First-principles data

1. clean (110)-oriented RuAl surface, F atom (in F3S; bonded to S; one of 3 alike) of reacted SF6 (split into F3S (on Ru), 2 × F (on Al and Ru) and F (on Al)), adsorbed at a surface density of 1.00 × 10¹⁴ per cm²: PBEsol ΔSCF on r2SCAN+rVV10 geometries (remark: its lab check passed, but had no case like this; other products may be lower) core-level F 1s binding energy (from the Fermi level, calibrated to one measured line) 685.94 eV
2. Ru(0001)-(2×2) with 0.25 ML of O in hcp sites, F atom (bonded to Mo, and to Ru of the surface; one of 3 alike) of intact adsorbed MoF6, adsorbed at a surface density of 0.99 × 10¹⁴ per cm²: r2SCAN ΔSCF on r2SCAN+rVV10 geometries (remark: its lab check passed, but had no case like this; partly dissociated, with a bond stretched by over 18%) core-level F 1s binding energy (from the Fermi level, calibrated to one measured line) 683.42 eV
3. Mo(110) with one threefold-site O atom per two top-layer Mo atoms (2×1 periodicity), F atom (bonded to C; one of 6 alike) of intact adsorbed hexafluoroacetylacetone (enol), adsorbed at a surface density of 0.89 × 10¹⁴ per cm²: RPBE ΔSCF on r2SCAN+rVV10 geometries (remark: its lab check passed, but had no case like this; at best metastable, as a reacted form is lower) core-level F 1s binding energy (from the Fermi level, calibrated to one measured line) 687.39 eV
4. clean (110)-oriented NiAl surface, F atom (in F5W; bonded to W, and to Al of the surface; F-W 2.07 Å, F-surface Al 1.87 Å; one of 2 alike) of reacted WF6 (split into F5W (on Al and Ni) and F (on Al)), adsorbed at a surface density of 1.08 × 10¹⁴ per cm²: RPBE ΔSCF on r2SCAN+rVV10 geometries (remark: its lab check passed, but had no case like this; other products may be lower) core-level F 1s binding energy (from the Fermi level, calibrated to one measured line) 685.25 eV
5. bare Rh(111), F atom (bonded to 3 Rh of the surface) of adsorbed atomic F, coverage 1.01 per nm²: PBEsol ΔSCF on r2SCAN+rVV10 geometries (remark: its lab check passed, but had no case like this) core-level F 1s binding energy (from the Fermi level, calibrated to one measured line) 682.88 eV
6. a-Al$_{2}$O$_{3}$ with F coverage of 7.2 nm⁻², F atom (bonded to C; one of 2 alike) of intact adsorbed CHF3, adsorbed at a surface density of 0.90 × 10¹⁴ per cm²: r2SCAN ΔSCF on r2SCAN+rVV10 geometries (remark: its lab check passed, but had no case like this; one small patch, and a learned potential made the glass; the surface is metastable, as it has a lower form) core-level F 1s binding energy (from the vacuum level of the adsorbate-free surface, calibrated to one measured line) 695.30 eV
7. surface of dried amorphous SiO$_{2}$, with exposed Si atoms under strain and 1.4 free OH per square nanometre, F atom (bonded to Si of the surface) of reacted BF3 (split into BF2 (on O) and F (on Si)), adsorbed at a surface density of 0.69 × 10¹⁴ per cm²: PBEsol ΔSCF on r2SCAN+rVV10 geometries (remark: its lab check passed, but had no case like this; one small patch, and a learned potential made the glass; the surface is metastable, as it has a lower form; other products may be lower) core-level F 1s binding energy (from the vacuum level of the adsorbate-free surface, calibrated to one measured line) 692.69 eV
8. gaseous bromine trifluoride (BrF3), F atom (bonded to Br; F-Br 1.83 Å; one of 2 alike), isolated gas-phase molecule: r2SCAN ΔSCF on r2SCAN+rVV10 geometries core-level F 1s binding energy (from the vacuum level, calibrated to one measured line) 691.93 eV, core-level F 1s binding-energy shift (relative to F bonded to H in gaseous HF) -2.38 eV, initial-state part of the F 1s shift (relative to F bonded to H in gaseous HF) 0.33 eV, final-state (screening) part of the F 1s shift (relative to F bonded to H in gaseous HF) -2.71 eV